Calculated properties

GaNiSc in P6̄2m / SevenNet-l3i5 (machine-learned potential) / elastic constant C44 34.35 GPa / Poisson's ratio (Hill average) 0.414 / longitudinal speed of sound in a polycrystal 4.628 km/s / transverse speed of sound in a polycrystal 1.773 km/s / elastic Debye temperature 238.6 K
Au₄Cu₄Ru in I4/mmm / SevenNet-l3i5 (machine-learned potential) (remark: doubtful: it relaxed to a cell whose proportions differ from the given one's by over 8%) / elastic constant C44 38.98 GPa / Poisson's ratio (Hill average) 0.422 / longitudinal speed of sound in a polycrystal 3.487 km/s / transverse speed of sound in a polycrystal 1.279 km/s / elastic Debye temperature 175.1 K
Cd₅Ni₂Zr in I4/mmm / MACE-MPA-0 (machine-learned potential) / elastic constant C44 33.61 GPa / Poisson's ratio (Hill average) 0.349 / longitudinal speed of sound in a polycrystal 3.659 km/s / transverse speed of sound in a polycrystal 1.761 km/s / elastic Debye temperature 222.5 K
BaMgAg2Nb2O8 in P-3 / SevenNet-0 (machine-learned potential) / elastic constant C44 18.45 GPa / Poisson's ratio (Hill average) 0.414 / longitudinal speed of sound in a polycrystal 4.105 km/s / transverse speed of sound in a polycrystal 1.571 km/s / elastic Debye temperature 213.3 K
GaReMoC in P3̄m1, lattice fixed to that of MoMnGaC / PET-OMat-S (machine-learned potential) / elastic constant C44 155.7 GPa / Poisson's ratio (Hill average) 0.351 / longitudinal speed of sound in a polycrystal 5.661 km/s / transverse speed of sound in a polycrystal 2.713 km/s / elastic Debye temperature 393.5 K
GaTi₃Mn₂S₈ in R3̄m, lattice fixed to that of Mn₂Cr₃GaS₈ / r2SCAN meta-GGA (remark: doubtful) / elastic constant C44 20.21 GPa / Poisson's ratio (Hill average) 0.377 / longitudinal speed of sound in a polycrystal 5.851 km/s / transverse speed of sound in a polycrystal 2.599 km/s / elastic Debye temperature 329.0 K
ordered Cs₀.₅Rb₀.₅MgSb₀.₇₅As₀.₂₅ in I4mm / PET-OMAD-S (machine-learned potential) / elastic constant C44 8.24 GPa / Poisson's ratio (Hill average) 0.245 / longitudinal speed of sound in a polycrystal 2.978 km/s / transverse speed of sound in a polycrystal 1.731 km/s / elastic Debye temperature 178.2 K
HfPr₂N₂S₂ in I4/mmm / MACE-MPA-0 (machine-learned potential) / elastic constant C44 35.71 GPa / Poisson's ratio (Hill average) 0.267 / longitudinal speed of sound in a polycrystal 5.089 km/s / transverse speed of sound in a polycrystal 2.869 km/s / elastic Debye temperature 359.9 K
ordered Cd₀.₇₅Mg₀.₂₅S₀.₂₅Se₀.₇₅ in P3m1 / PET-MAD-S 1.6 (machine-learned potential) / elastic constant C44 14.65 GPa / Poisson's ratio (Hill average) 0.351 / longitudinal speed of sound in a polycrystal 3.904 km/s / transverse speed of sound in a polycrystal 1.872 km/s / elastic Debye temperature 208.2 K
Sn4AlC2Se in P-6m2 / PET-MAD-S 1.6 (machine-learned potential) / elastic constant C44 35.44 GPa / Poisson's ratio (Hill average) 0.253 / longitudinal speed of sound in a polycrystal 4.235 km/s / transverse speed of sound in a polycrystal 2.434 km/s / elastic Debye temperature 302.7 K
NaLi2MoF6 in R-3 / SevenNet-l3i5 (machine-learned potential) / elastic constant C44 17.19 GPa / Poisson's ratio (Hill average) 0.319 / longitudinal speed of sound in a polycrystal 4.770 km/s / transverse speed of sound in a polycrystal 2.462 km/s / elastic Debye temperature 350.5 K
SnAg₃Pd₁₂ in P4/mmm / MACE-MPA-0 (machine-learned potential) / elastic constant C44 66.15 GPa / Poisson's ratio (Hill average) 0.354 / longitudinal speed of sound in a polycrystal 4.087 km/s / transverse speed of sound in a polycrystal 1.944 km/s / elastic Debye temperature 257.3 K